Crystal  Space group  Method  Result
Ti3PdPt2  Cmmm  r2SCAN  mean Bader charge on titanium atoms 1.37 e; mean Bader charge on palladium atoms -1.04 e; mean Bader charge on platinum atoms -1.53 e
BaSrAuGa  No. 38  r2SCAN  ε″ (interband, 0.5 eV) 42; ε″ (interband, 0.75 eV) 28; ε″ (interband, 1 eV) 18; ε″ (interband, 1.25 eV) 16; ε″ (interband, 1.5 eV) 17; ε″ (interband, 2 eV) 9.0